In3AlAs4 (space group P-43m), Cr on In's site, an ordered alloy, with the pure elements as reservoirs by rev-vdW-DF2 with HSE06 band edges (remark: not checked against measurements) → defect formation energy E^f for a mid-gap Fermi level 1.29 eV, most stable charge state with the Fermi level at midgap 1 e
free-standing ($\bar{1}$01) slab of monoclinic (P21/c) HfO$_{2}$ with 8 cation layers, HF adsorbed on both faces, 3 per 35 Å² on each by r2SCAN+rVV10 (remark: the same calculation in HSE06 missed its lab check; sensitive to the arrangement of H; the k-mesh can miss a band edge) → bulk-referenced ionization potential (average of the two surfaces) 8.02 eV